Formula	Symmetry	Theory	Plasma frequency [eV]	rms Fermi velocity ⟨v_F²⟩^(1/2) [×10⁵ m/s]	Product of resistivity and mean free path [×10⁻¹⁶ Ω m²]	Minimum plasma frequency [eV]	Maximum plasma frequency [eV]	ρλ along the most favorable axis [×10⁻¹⁶ Ω m²]
orthorhombic Au8In3La3	Immm, orthorhombic	DFT-r2SCAN	3.44	4.55	21.0	3.05	4.10	15.2
monoclinic Ga8InZn2	Cm, monoclinic	DFT-r2SCAN	5.58	8.66	14.8	4.98	6.12	13.0
hexagonal Cu2Sc3Zn3	P-62m, hexagonal	DFT-r2SCAN	4.17	4.15	12.7	2.73	6.10	6.00
Hf3Pd2CuZn3	P-62m	DFT-r2SCAN	3.44	3.17	16.0	2.33	4.97	8.48
orthorhombic Ga2PdPt3	Pmc21, orthorhombic	DFT-r2SCAN	4.15	4.76	15.0	3.33	4.62	12.8
tetragonal Rh6ScW	P4/mmm, tetragonal	DFT-r2SCAN	5.37	5.29	9.70	5.11	5.50	9.37
tetragonal AsMgPt5	P4/mmm, tetragonal	DFT-r2SCAN	4.16	5.23	16.9	3.81	4.32	16.2
RhPtSb6	C2/m	r²SCAN+rVV10	2.39	3.22	30.8	2.17	2.60	26.6